Computed values

| Formula | System | Theory | Remark | Result |
|---|---|---|---|---|
| bare monoclinic ZrO2(-111) | F atom (in F4W; bonded to W, and to Zr of the surface; F-W 2.18 Å, F-surface Zr 2.10 Å) of the adsorbed product of the step WF5* → WF4* + F* (earlier: WF6 dissociates at its bond to F), coverage 0.75 per nm² | PBEsol ΔSCF on r2SCAN+rVV10 geometries | not checked against measurements; the product may have lower forms | F 1s binding energy shift relative to F bonded to W in gas-phase WF$_{6}$ -3.57 eV |
| tetragonal tin monoxide | fluorine substituting for oxygen complexed with sodium substituting for tin, charge 0, atom: F with 1 Na at 2.22 Å, 3 Sn at 2.33 to 2.39 Å and 4 O at 2.62 to 2.77 Å, part of the defect | PBEsol ΔSCF on r2SCAN geometries | such values missed their lab check, which had only other elements | F 1s XPS chemical shift vs. F on the O site (q = +1) -0.34 eV |
| pristine surface of amorphous Al$_{2}$O$_{3}$ | F atom (in F5W; bonded to W; one of 3 alike) of reacted WF6 (split into F5W (on Al and O) and F (on Al)), surface coverage 0.90 nm⁻² | HSE06 ΔSCF on r2SCAN+rVV10 geometries | not checked against measurements; one small patch, and a learned potential made the glass; other products may be lower; less sure, as electrons probably drifted into a level that the hole pulls down | F 1s binding energy shift relative to F bonded to W in gas-phase WF$_{6}$ -1.40 eV |
| clean β-Ga$_{2}$O$_{3}$(010) slab | F atom (in F4Mo; bonded to Mo, and to Ga of the surface; F-Mo 2.15 Å, F-surface Ga 1.87 Å) of reacted MoF6 (split into F4Mo (on Ga and O) and 2 × F (on Ga)), surface coverage 0.73 nm⁻² | PBEsol ΔSCF on r2SCAN+rVV10 geometries | not checked against measurements; the surface is metastable, as it has a lower form; other products may be lower | F 1s binding energy shift relative to F bonded to Mo in gas-phase MoF$_{6}$ -1.82 eV |
| clean (111) surface of aluminum | F atom (bonded to 2 Al of the surface) of reacted NF3 (split into N (on Al) and 3 × F (on Al)), surface coverage 0.91 nm⁻² | PBEsol ΔSCF on r2SCAN+rVV10 geometries | not checked against measurements; other products may be lower | F 1s binding energy shift relative to F bonded to N in gas-phase NF$_{3}$ (work function of the adsorbate-free surface added) -4.67 eV |
| bare GaN(10-10) | F atom (bonded to Ga of the surface; F-surface Ga 1.78 Å) of reacted SF6 (split into F3S (on N), F (on N) and 2 × F (on Ga)), coverage 1.01 per nm² | PBEsol ΔSCF on r2SCAN+rVV10 geometries | not checked against measurements; other products may be lower | F 1s binding energy shift relative to F bonded to S in gas-phase SF$_{6}$ -6.07 eV |
| clean (110) surface of tungsten | F atom (bonded to C; one of 5 alike) of intact adsorbed hexafluoroacetylacetone (enol), surface coverage 0.88 nm⁻² | PBEsol ΔSCF on r2SCAN+rVV10 geometries | not checked against measurements | core-level F 1s binding-energy shift (relative to F bonded to C in gaseous Hhfac, a weighted mean over 6 such atoms, after adding the adsorbate-free surface's work function) -2.14 eV |
| Ge(100)-(2×1), with one H on each dimer atom | F atom (bonded to Ge of the surface; 0.7 Å above the adsorbate-free surface's top heavy atom) of reacted ClF3 (split into ClF (on H) and 2 × F (on Ge)), coverage 0.78 per nm² | PBEsol ΔSCF on r2SCAN+rVV10 geometries | not checked against measurements; other products may be lower | F 1s BE shift from the 3-atom average of F bonded to Cl in gas-phase ClF$_{3}$ -4.11 eV |
| clean m-HfO$_{2}$(001) | F atom (bonded to C, and to Hf of the surface) of intact adsorbed hexafluoroacetylacetone (enol), surface coverage 0.95 nm⁻² | r2SCAN ΔSCF on r2SCAN+rVV10 geometries | not checked against measurements; the surface is metastable, as it has a lower form; at best metastable, as a reacted form is lower; a bond of the surface opens | core-level F 1s binding-energy shift relative to F bonded to C in gaseous Hhfac, a mean over 3 such atoms -0.63 eV; initial-state part of the F 1s shift (relative to F bonded to C in gaseous Hhfac, a mean over 3 such atoms) 1.15 eV; final-state (screening) part of the F 1s shift (relative to F bonded to C in gaseous Hhfac, a mean over 3 such atoms) -1.78 eV |
| α-quartz germanium dioxide | fluorine substituting for oxygen complexed with yttrium substituting for germanium, charge 0, atom: F with 1 Ge at 1.82 Å and 1 Y at 2.21 Å, part of the defect | PBEsol ΔSCF on r2SCAN geometries | such values missed their lab check, which had only other elements | F 1s XPS chemical shift vs. F on the O site (q = +1) -1.26 eV |